Compound & Case & Theory & Remark & net spin within the atom's Voronoi cell [electrons] \\
\hline
β-Si$_{3}$N$_{4}$ & magnesium-vacancy pair (Mg$_{\mathrm{Si}}$–Va$_{\mathrm{N}}$), charge 0, spin 1/2, on the N site with 3 Si at a mean 1.73 Å, about Cs symmetry, nucleus: Si with 3 N at 1.69 Å, with the most spin & DD-PBE0 on HSE06 geometries & this charge is never the stable one & 0.263 \\